Computed values

surface formed when 5.1 H atoms per nm² are added to clean Si(100) with p(2×2) dimer buckling, recoil ejection of SiH from the surface, COM kick to SiH along the outward normal, E_recoil = 9.696 eV, 3 Si-Si bonds to slab, group's Si at depth 1.39 Å from topmost atom, A_cell = 1.18 nm², T = 0 K, one run by r²SCAN molecular dynamics -> maximum attractive force on the departing SiH 4.74 eV/Å, vertical displacement of SiH at maximum force 1.14 Å, θ of ejected SiH (from the normal, on clearing the surface) 47 °, parallel kinetic energy E∥ of SiH on clearing the surface 0.67 eV, rotation-vibration kinetic energy of the SiH fragment as it breaks free of the surface 0.19 eV, total kinetic energy of the slab atoms at the moment the SiH comes clear 0.69 eV
α-cristobalite SiO2(101) with 4.9 Si-H per nm², recoil ejection of SiH from the surface, kick along the outward normal to the group SiH as a whole, which has 3 Si-O bonds to the surface and whose Si lies 1.35 Å below the highest atom, 1.63 nm² cell at 0 K, one trajectory after a recoil of 23.13 eV by r²SCAN molecular dynamics -> maximum attractive force on the departing SiH 12.34 eV/Å, vertical displacement of SiH at maximum force 1.02 Å, θ of ejected SiH (from the normal, on clearing the surface) 41 °, parallel kinetic energy E∥ of SiH on clearing the surface 1.00 eV, rotation-vibration kinetic energy of the SiH fragment as it breaks free of the surface 0.73 eV, total kinetic energy of the slab atoms at the moment the SiH comes clear 2.05 eV